Calculated properties

## CH3NH(ads) → CH2NH(ads) + H(ads) on the Ru(0001) surface
r2SCAN+rVV10//rev-vdW-DF2 results
remark: the same calculation in rev-vdW-DF2 missed its lab check
activation barrier from the adsorbed reactant: 0.51 eV

## splitting of SiHN(CH3)2* into co-products N(CH3)2* and SiH* on the (111) face of molybdenum
RPBE//rev-vdW-DF2 results
activation barrier from the adsorbed reactant: 0.40 eV